Simulation summary

## AcAgCl4 (C2/m)
r2SCAN+rVV10 results
average Bader charge of Ag: 0.65 e
average Bader charge of Ac: 2.28 e
average Bader charge of Cl: -0.73 e

## Y₂PtCu intermetallic (Pmn2₁, no. 31)
DFT (r2SCAN) results
4d-projected local density of states at the Fermi level per eV per yttrium atom: 0.89
5d-projected local density of states at the Fermi level per eV per platinum atom: 0.12
3d-projected local density of states at the Fermi level per eV per copper atom: 0.068

## MnIrBr6 (P-31m), 193Ir Mössbauer spectrum
r2SCAN+rVV10 results
Ir isomer shift relative to Ir metal: -1.58 mm/s

## indium(II) selenide (I4/mcm, no. 140)
r2SCAN+rVV10 results
heat of formation: -0.6 eV atom⁻¹
expt.: InSe (phase not stated): formation enthalpy -118 kJ/mol (powder, 298.15 K, uncertainty 13 kJ/mol, auxiliary data not documented, oxygen combustion calorimetry)